Simulation summary

Q: What does r²SCAN+rVV10 give for a free-standing (011) film of 8 cation layers cut from antipolar orthorhombic (Pbca) HfO2 (indexed on a 10.0 × 5.2 × 5.0 Å cell, with 3 H2O taken up on each face per 72 Å² cell) (remark: not checked against measurements)?
A: The energy relative to the bulk monoclinic (P21/c) phase and free H2O at 0 K is 225.5 meV per cation and the energy of the crystal that it was cut from relative to the bulk monoclinic (P21/c) phase is 24.0 meV per cation.

Task: estimate the one-shot HSE06 on r²SCAN+rVV10 orbitals and geometries result for a free-standing (101) film of 6 cation layers cut from tetragonal (P42/nmc) Hf0.5Zr0.5O2 (indexed on a 3.6 × 3.6 × 5.2 Å cell, Hf and Zr in alternate planes, with 2 H2O taken up on each face per 45 Å² cell) (remark: not checked against measurements).
Answer: energy relative to the bulk monoclinic (P21/c) phase and free H2O at 0 K 190.1 meV per cation and energy of the crystal that it was cut from relative to the bulk monoclinic (P21/c) phase 125.9 meV per cation

Q: What does PBEsol on r²SCAN+rVV10 geometries give for an unsupported 6-cation-layer ZrO2 (001) slab cleaved from the antipolar Pbca phase (indexed on a 10.1 × 5.3 × 5.1 Å cell, with 5 H2O taken up on each face per 53 Å² cell) (remark: not checked against measurements)?
A: The energy relative to the bulk monoclinic (P21/c) phase and free H2O at 0 K is -88.4 meV per cation and the energy of the crystal that it was cut from relative to the bulk monoclinic (P21/c) phase is 41.0 meV per cation.